DFT results

beta-PbO2 (space group P42/mnm) was studied in r2SCAN with spin-orbit coupling, where its k-space separation of the Weyl nodes closest to the Fermi level (r2SCAN) equals 0.00 Å⁻¹.